DFT results

crystal & case & functional & remark & highest occupied level of the slab (before the step, relative to vacuum) [eV] & lowest unoccupied level of the slab (before the step, relative to vacuum) [eV] \\
\hline
hydrogen-passivated Si$_{0.5}$Ge$_{0.5}$(100)-2×1 surface with a single H bonded to every dimer atom & etch step (*Si)SiH3 → *SiH + SiH2(g) (SiH2 leaving; once the site has reacted with 2 H2), the Si atom with initial neighbours H 1.48 Å, H 1.48 Å, H 1.49 Å, Si 2.35 Å, cleaving both its 1.48 Å and its 2.35 Å bond, 1.22 nm² slab cell & r2SCAN+rVV10 & its k-points omit Γ, so the gap may be too wide; one random arrangement of the alloy & -5.10 & -3.30 \\